Computed values

Q: What does r²SCAN+D3(BJ) give for an isolated sheet of ordered W0.5Mo0.5STe (Cm) (2-layer)?
A: The electron affinity is 4.06 eV.

Q: What does SCAN give for a neutral As vacancy (V_As) (site 2 of 6) in ordered Ga0.5Al0.5As (Cm) (vs. pure elements, 36 atoms/cell) (remark: doubtful: it includes the strain energy of another functional's geometry)?
A: The formation energy is 4.09 eV.

Q: What does LAK give for Al2InF9 (P-3m1)?
A: The formation energy is -3.59 eV/atom.

Task: estimate the DFT (PBE) result for Ga on the Si site (Ga_Si) (next to 1 Mo, 5 Si and 4 W) in ordered W0.75Mo0.25Si2 (Cmmm) (1 out of 24).
Answer: density of states within about 0.4 eV of the Fermi level 0.161 states/eV per atom

Q: What does PBE+D3(BJ) give for Rb2SeBr3Cl3 (R-3m)?
A: The formation energy is -1.23 eV/atom.

Task: estimate the r2SCAN meta-GGA result for a neutral Ta vacancy (V_Ta) in ZrTaB4 (P6/mmm) (vs. pure elements, 24 atoms/cell) (remark: doubtful: it includes the strain energy of another functional's geometry).
Answer: formation energy 2.20 eV

Q: What does PW91 give for a MnFePdNi(110) slab (P4mm) (d_slab = 3.8 Å)?
A: The work function is 4.35 eV.

Task: estimate the DFT (PBE) result for an alpha-cristobalite SiO2(001) slab (d_slab = 8.8 Å).
Answer: mean distance to the nearest neighbour 1.596 Å, distance between the film's outermost nuclei 8.123 Å and shortest distance between two atoms 1.527 Å